Co2Sn5 (space group C2/c) by r²SCAN -> mean atomic volume 19.9 Å³ per atom
ScSnBO5 (space group Cc, monoclinic), temperature: 300, grain: 20, mass of: Sn, mass: 47.9 by Boltzmann equation in PET-MAD, on a structure that the potential relaxed and DFT didn't, with Sn's mass set to 47.9 -> average lattice thermal conductivity at 300 K for a grain size of 20 nm (BTE, machine-learning potential, atomic mass of one element changed) 4.85 W/(m K)
Na4Li7MgSn4 (space group P-43m, cubic) by r2SCAN, from the optical spectrum -> plasma frequency of the conduction electrons 4.14 eV
CaY3Se4 (space group Pm-3m, cubic) by r²SCAN -> mass per unit volume 5.33 g/cc, signed distance to the hull of all other phases (positive above) 14 meV/atom, crystal binding energy relative to isolated atoms 5.14 eV/atom, Fermi-level density of states 0.40 per eV per atom
Ta9Nb4O10 (space group P4/mmm, tetragonal) by r²SCAN -> formation energy -1.87 eV/atom
CdV4O11 (100) (space group C2/m, monoclinic) by r²SCAN -> surface energy per unit area 0.28 J/m^2
NaTiOF3 (space group P21/c) by r2SCANh -> magnetization M 0.00 Bohr magnetons per atom
Th4N4S3 (space group Amm2) by HSE06 -> calculated E_g (direct) 2.86 eV, bandgap calculated with spin–orbit coupling (SOC) 2.65 eV
Pb2BiAuS4 (space group Cm, monoclinic) by HSE06 -> calculated E_g (direct) 1.48 eV
PdAu3H (space group P4/mmm, tetragonal) by PBEsol -> magnetization M 0.00 Bohr magnetons per atom
Ag2PdPtS4 (space group Cmmm), (010) surface by r²SCAN -> ionization energy 4.09 eV
Gd2W2O9 (space group P2_1/c, monoclinic) by r²SCAN -> mass per unit volume 8.51 g/cc, signed distance to the hull of all other phases (positive above) 0 meV/atom, crystal binding energy relative to isolated atoms 6.79 eV/atom